Pb2SeS (space group P4/mmm, #123), under uniaxial strain of +0.8% in the [001] direction / PBE / energy relative to the unstrained cell: 0.612 meV/atom / uniaxial stress, positive in tension: 0.882 GPa